Computed values

I4/m Ga2Te5(100) covered by P-3m1 MgBr2(0001) was studied in r²SCAN+rVV10 with HSE06 band edges, where its valence band offset Ev(MgBr2) − Ev(Ga2Te5) equals -2.13 eV and its conduction band offset Ec(MgBr2) − Ec(Ga2Te5) equals 1.84 eV.
Within r²SCAN+rVV10 with HSE06 band edges, R-3 ZnGeO3(0001) covered by F-43m CdSe(111)A is found to have a valence band offset Ev(CdSe) − Ev(ZnGeO3) of 2.14 eV and a conduction band offset Ec(CdSe) − Ec(ZnGeO3) of -0.933 eV.
Within r²SCAN+rVV10 with HSE06 band edges, P63/mmc SrIn2P2(0001) covered by P-3m1 MgI2(0001), coincidence cell 2 is found to have a valence band offset Ev(MgI2) − Ev(SrIn2P2) of -2.56 eV and a conduction band offset Ec(MgI2) − Ec(SrIn2P2) of 0.573 eV.
Within r²SCAN+rVV10 with HSE06 band edges, I-42d CuAlS2(110) on Pm-3m LaAlO3(110) is found to have a valence band offset Ev(CuAlS2) − Ev(LaAlO3) of 2.74 eV and a conduction band offset Ec(CuAlS2) − Ec(LaAlO3) of 1.01 eV.
P42/ncm AuI(001) covered by Pnnm CaCl2(100) was studied in r²SCAN+rVV10 with HSE06 band edges, where its valence band offset Ev(CaCl2) − Ev(AuI) equals -3.44 eV and its conduction band offset Ec(CaCl2) − Ec(AuI) equals 1.51 eV.
P4mm BaTiO3(110) covered by F-43m GaAs(110) was studied in r²SCAN+rVV10 with HSE06 band edges, where its valence band offset Ev(GaAs) − Ev(BaTiO3) equals 3.33 eV and its conduction band offset Ec(GaAs) − Ec(BaTiO3) equals 1.35 eV.
P43212 ZnP2(001) covered by P-31m CaSb2O6(10-12) was studied in r²SCAN+rVV10 with HSE06 band edges, where its valence band offset Ev(CaSb2O6) − Ev(ZnP2) equals -3.00 eV and its conduction band offset Ec(CaSb2O6) − Ec(ZnP2) equals -0.320 eV.
Pnma YScO3(110) on C2/c SnNb2O6(100) was studied in r²SCAN+rVV10 with HSE06 band edges, where its valence band offset Ev(YScO3) − Ev(SnNb2O6) equals -1.48 eV and its conduction band offset Ec(YScO3) − Ec(SnNb2O6) equals 2.34 eV.
R-3m KTbS2(10-14) covered by Fm-3m MgO(100) was studied in r²SCAN+rVV10 with HSE06 band edges (remark: 4f levels left out), where its valence band offset Ev(MgO) − Ev(KTbS2) equals -0.612 eV and its conduction band offset Ec(MgO) − Ec(KTbS2) equals 2.94 eV.
R3m InGaZnO4(11-20) covered by Cmc21 Si2N2O(100), coincidence cell 2 was studied in r²SCAN+rVV10 with HSE06 band edges, where its valence band offset Ev(Si2N2O) − Ev(InGaZnO4) equals 0.852 eV and its conduction band offset Ec(Si2N2O) − Ec(InGaZnO4) equals 4.52 eV.
Within r²SCAN+rVV10 with HSE06 band edges, R-3m BaSiF6(11-20) covered by R-3c Al2O3(0001) is found to have a valence band offset Ev(Al2O3) − Ev(BaSiF6) of 1.83 eV and a conduction band offset Ec(Al2O3) − Ec(BaSiF6) of -0.287 eV.
R-3m Sr3V2O8(01-12) on P3221 SiO2(10-10), fit 2 was studied in r²SCAN+rVV10 with HSE06 band edges, where its valence band offset Ev(Sr3V2O8) − Ev(SiO2) equals 1.34 eV and its conduction band offset Ec(Sr3V2O8) − Ec(SiO2) equals -1.30 eV.
Within r²SCAN+rVV10 with HSE06 band edges, Fm-3m BaS(100) covered by P42/mnm ZnF2(110) is found to have a valence band offset Ev(ZnF2) − Ev(BaS) of -4.79 eV and a conduction band offset Ec(ZnF2) − Ec(BaS) of -1.70 eV.
Within r²SCAN+rVV10 with HSE06 band edges, P4/nmm BiOBr(001) covered by Fm-3m CaF2(110), coincidence cell 2 is found to have a valence band offset Ev(CaF2) − Ev(BiOBr) of -1.38 eV and a conduction band offset Ec(CaF2) − Ec(BiOBr) of 5.32 eV.
Fm-3m Li2O(111) covered by Fm-3m K2O(111) was studied in r²SCAN+rVV10 with HSE06 band edges, where its valence band offset Ev(K2O) − Ev(Li2O) equals 2.32 eV and its conduction band offset Ec(K2O) − Ec(Li2O) equals -1.13 eV.
F-43m ZnS(110) on Pnma CsPbBr3(010) was studied in r²SCAN+rVV10 with HSE06 band edges, where its valence band offset Ev(ZnS) − Ev(CsPbBr3) equals -0.599 eV and its conduction band offset Ec(ZnS) − Ec(CsPbBr3) equals 1.14 eV.